Simulation summary

[r2SCAN+rVV10//rev-vdW-DF2] splitting of SiCl2N(CH3)2* into N(CH3)2* and SiCl2* on the tetragonal WSi2(112) surface with silicon as the outermost layer (remark: not checked against measurements): ΔE_r (each adsorbed species calculated separately) = 0.21 eV
[RPBE//r2SCAN+rVV10] bare Rh(111), etch step HBr(g) → Br (on 3 Rh) + H (on 3 Rh) (HBr breaking its H-Br bond), 0.99 nm² cell (remark: not checked against measurements; its electronic state is in doubt; r2SCAN+rVV10's magnetism here may be an artefact): product energy with respect to the separated reactants = -1.47 eV
[rev-vdW-DF2//r2SCAN+rVV10] (110) surface of molybdenum carrying 0.9 Cl per nm² on the terrace, etch step *MoCl4 + *Cl → MoCl5(g) (the Mo is an adatom, and takes Cl from the terrace), surface unit cell of 1.12 nm² (remark: not checked against measurements; the open-shell product is less sure): ΔE_rxn including desorption of the products = 7.64 eV
[rev-vdW-DF2//r2SCAN+rVV10] clean (10-10) surface of ruthenium, reaction HfCl4 → HfCl3* + Cl*, 0.92 nm² surface unit cell (remark: not checked against measurements; its electronic state is in doubt; r2SCAN+rVV10's magnetism here may be an artefact): reaction energy from the separated reactants to the adsorbed products = -3.79 eV